First-principles data

At the DFT-HSE06 level, Pd3Au (space group I4/mmm) (-0.75% biaxial strain in the (100) plane) shows a computed VBM–CBM gap of 0.00 eV. At the HSEsol level, NiGaO₃ (space group P6₃/mmc) shows a computed VBM–CBM gap of 0.00 eV. According to DFT-HSE06, NbGa (space group P2₁/m) has a computed VBM–CBM gap of 0.00 eV. At the DFT (LDA) level, Nb₂Pd (space group Fmmm) shows a computed VBM–CBM gap of 0.00 eV. According to r²SCAN+rVV10, ZrTiTe₄Br₄ (space group C2) has a computed VBM–CBM gap of 0.34 eV. At the OFR2 level, L10 iron platinum (under 6 GPa pressure) shows a computed VBM–CBM gap of 0.00 eV. At the DFT-HSE06 level, VW₂C₂ (space group Immm) shows a computed VBM–CBM gap of 0.00 eV. At the DSH level, ordered MgSe₀.₅Te₀.₅ (space group I4̄2d) shows a computed VBM–CBM gap of 3.86 eV. At the DFT-PBEsol level, ZrPtNiCu (space group Pmmm) shows a computed VBM–CBM gap of 0.00 eV. At the DFT-HSE06 level, iridium pernitride (IrN₂) (space group P2₁/c) (+2.4% [010] uniaxial strain, lateral dimensions fixed) shows a computed VBM–CBM gap of 1.21 eV. According to optB88-vdW, Pb₄Se₂STe (space group Cm) has a computed VBM–CBM gap of 0.64 eV. At the DFT-HSE06 level, Pb₂TeBr₂ (space group R3̄m) shows a computed VBM–CBM gap of 2.28 eV.